1. Si adsorbed on free-standing single-layer 2H-WSe₂: HSE (remark: such sites, shapes and spins missed their lab check) out-of-plane height of Si above the monolayer's outer atomic plane in the +1 charge state 1.78 Å, atomic charge of Si by Bader partitioning, total charge +1 0.69 e, μ_spin, net, at charge 0 2 μB, shortest Si–Se interatomic distance at charge 0 2.38 Å, out-of-plane height of Si above the monolayer's outer atomic plane in the 0 charge state 2.35 Å, atomic charge of Si by Bader partitioning, total charge 0 0.23 e